Calculated properties

DFT-PBEsol gives a neutral barium vacancy in BaFeLa2S5 in I4/mcm (36-atom supercell) (remark: doubtful: it relaxed to a cell whose proportions differ from the given one's by over 8%) a total spin magnetic moment of the cell of 18 μ_B and a largest atomic spin magnetic moment of 3.179 μ_B.
rVV10 predicts that a copper-for-sulfur substitution in O3S in P21/c (with 12.5% copper) (remark: doubtful: the cell isn't fully relaxed) has a total spin magnetic moment of the cell of 3 μ_B and a largest atomic spin magnetic moment of 0.985 μ_B.
r2SCAN+rVV10 gives a neutral P interstitial in In3AlP2Sb2 in Cmm2 (32-atom cell) a total spin magnetic moment of the cell of 1 μ_B and a largest atomic spin magnetic moment of 0.182 μ_B.
DFT-PBEsol predicts that a neutral oxygen interstitial in AtLaNiO6 in P312 (27-atom supercell) (remark: doubtful: the cell isn't fully relaxed) has a total spin magnetic moment of the cell of 1.56 μ_B and a largest atomic spin magnetic moment of 0.103 μ_B.